Calculated properties

Formula, Space group, Method, Remark, ΔE_mix vs. P-3m1 Ba5Ta2Nb2O15 and P-3m1 Sr5Ta2Nb2O15 [meV per atom]
BaSr4Ta2Nb2O15, "P3m1, #156", PBEsol, doubtful: the cell and its end members may not have kept one structure, -1.111
Ba2Sr3Ta2Nb2O15, "P3m1, #156", vdW-DF, doubtful: it includes the strain energy of another functional's geometry, 5.102